Calculated properties

| Formula | Space group | Case | Functional | Remark | Result |
|---|---|---|---|---|---|
| reaction [CH3][N]1[SiH]2[N]([CH3])[C]12[CH3]* → cyclo[C(CH3)N(CH3)SiHN(CH3)]* on Co(0001) | - | - | harmonic transition-state theory on r2SCAN+rVV10//rev-vdW-DF2 | the same calculation in rev-vdW-DF2 missed its lab check on barriers; it probably has a faster way to split; an earlier saddle may be higher; further bonds break past the saddle | log10 kf(200 °C) in s⁻¹ 2.3; log10 kf(300 °C) in s⁻¹ 3.5; log10 kf(400 °C) in s⁻¹ 4.4; log10 of the reverse rate constant in s⁻¹ at 300 °C 11.1; reactive sticking coefficient at 300 °C (log10) 0.0 |
| otherwise H-covered diamond(001)-2×1 | - | reaction BH3(g) → BH2* + H* (dissociative adsorption) at the two atoms of one dimer (bare C and bare C), 1.01 nm² cell | ωB97M-V//r2SCAN+rVV10 with a CCSD(T) cluster correction | not checked against measurements | adsorption energy of the reactant before it reacts (negative values mean binding) -0.11 eV; energy change on going from the separated reactants to the product -3.65 eV |
| bilayer of ZrSSe (Se-Zr-S from the bottom) on HfSe2 in AbC AcB stacking | - | stacking listed bottom to top, anions in uppercase, layers strained to a common in-plane lattice constant | HSE06 on r2SCAN+rVV10 geometries | not checked against measurements | calculated Eg 1.03 eV |
| Mo in place of one Ti atom 0.6 Å below the Si/Ti-terminated C54-TiSi2(131) surface | - | axes a < b < c | r2SCAN+rVV10 on rescaled rev-vdW-DF2 geometries | the same calculation in rev-vdW-DF2 missed its lab check on pure metals | Mo-for-Ti substitution energy vs. solid molybdenum and titanium 0.12 eV; segregation energy relative to the equivalent site 4.6 Å below the surface (negative if this site is favored) -0.07 eV |
| interstitial N in a stack of amorphous HfO2 and amorphous SiO2 between TiN(001) electrodes with 1.7 more O per nm² | - | in the electrode's outer plane at interface 2 (with the amorphous SiO2), 8.6×10¹³ per cm² | HSE06 hybrid DFT | one site in one model | Q_Bader(N) -1.23 e |
| interstitial H near the interface of amorphous Al2O3 on β-Ga2O3(-201) | - | 4.2 Å into the amorphous Al2O3 from interface 2, bonded to 1 O at charge +1, bonded to 2 Al at charge -1 | r2SCAN meta-GGA | one site in one model; one charge is only metastable; its depth differs with its charge; the same calculation in HSE06 missed its lab check | (+1/-1) charge-state transition level above the valence-band edge of β-Ga2O3 4.01 eV |
| subsurface interstitial B under the Al-terminated NiAl(100) surface | - | 1.5 B atoms/nm², most stable site 2.15 to 4.3 Å deep | rev-vdW-DF2 | run without spin, though it may be magnetic | ν_min(B) (lowest of 3 modes, fixed host) 417 1/cm; middle of the three vibrational frequencies of B (host atoms fixed) 602 1/cm; highest of the three B normal-mode frequencies in a rigid host 656 1/cm |
| molybdenite (MoS2) | P63/mmc | Cl_S–Nb_Mo pair, 2H structure, lattice parameters fixed at measured values, net charge 0 | r2SCAN meta-GGA | such values missed their lab check, which had only other elements | initial-state S 2p BE shift vs. the perfect crystal (avg. of 2 atoms, 4.1 Å from defect center) 0.06 eV; initial-state Mo 3d BE shift vs. the perfect crystal (avg. of 2 atoms, 4.1 Å from defect center) -0.12 eV |
| one argon atom introduced into the amorphous TiSi structure | - | averaged over supercells, no ZPE correction | RPBE on rescaled r2SCAN geometries | not checked against measurements; a site's energy may be too low, if the glass itself settled; a most stable site has a host atom moved to another place, and a lower one may have been missed; a learned potential made the glass | solution energy at the most stable site per atom, from Ar gas 4.40 eV |
| cubic AlSb | F-43m | interstitial zinc at the 30° Shockley partial with an aluminum core, Burgers vector 1/6⟨112⟩, line along ⟨110⟩, glide plane (111), core structure: glide set, with its core atoms paired along the line, one defect per 17.5 Å of line | r2SCAN meta-GGA | this method missed its lab check in Si | dislocation binding energy for a Fermi level 0.14 eV above the valence band maximum, positive if attractive 1.24 eV; dislocation binding energy for a Fermi level 1 eV above the valence band maximum, positive if attractive 0.43 eV |
| RhF6 adsorbed on Rh(111) already carrying 6.0 CH3 adsorbates per square nanometre | - | slab cell with a surface area of 1.01 nm² | rev-vdW-DF2 | the search may have missed a lower arrangement of the layer | net charge of the adsorbed species by Bader analysis -1.57 e; work-function difference between the surface with and without the adsorbate 2.42 eV; highest harmonic vibrational frequency of the adsorbate 601 1/cm |
| dangling bond on a Ge atom back-bonded to three Ge atoms, with H added, near the interface between GeO2 and Ge(110) | - | 0.9 angstroms inside the germanium from interface 1 | r2SCAN meta-GGA | one site in one model; a lower structure may be missing; not checked against measurements | binding energy (positive = bound) relative to interstitial H located 5.9 Å into the Ge, with the Fermi level at the Ge valence band maximum 2.05 eV; energy released on capture of an interstitial H atom from 5.9 Å inside the Ge with the Fermi level midway between the VBM and CBM of Ge 2.05 eV; hydrogen binding energy relative to its interstitial position 5.9 Å into the germanium (Fermi energy at the conduction-band minimum of Ge, positive if favourable) 1.91 eV |
| entrance-channel complex of the gas-phase MoF5 + SiH(CH3)3 → MoHF4 + SiF(CH3)3 exchange reaction | - | total electron spin 1/2 | ωB97X-D3(BJ) | - | r(Si–F) for the bond made in the reaction 3.20 Å; Mayer bond order of the Si–F bond formed in the reaction 0.00 |
| SiH2Br2 on the Si-terminated ZrSi2(021) surface (axes c < a < b) | - | - | optB88-vdW//rev-vdW-DF2 | the same calculation in rev-vdW-DF2 missed its lab check | adsorption energy (negative values indicate binding) -0.58 eV; formation energy (gas-phase references: HBr, SiH4, H2) -2.15 eV |
| OH-bearing a-SiO2 + 1.4 HF(ads)/nm² in a rearranged geometry | - | 1.45 nm² slab cell | r2SCAN+rVV10 | a rebuilt layer, which a real surface needn't reach; one patch of a glass that a learned potential made | vacuum level shift relative to the unmodified surface, referenced to the electrostatic potential deep in the slab 0.76 eV |
| wurtzite AlN | P63mc | N_i–N_i pair, charge +2, Cs symmetry, atom: the other of the defect's two N, with 2 N and 1 Al as neighbours | r2SCAN meta-GGA | - | single-atom spring constant k_max along the stiffest direction with all other atoms clamped 64.2 eV/Å²; on-site force constant along the intermediate principal axis (all other atoms fixed) 49.8 eV/Å²; smallest eigenvalue of the on-site force-constant matrix with all other atoms held fixed 11.0 eV/Å² |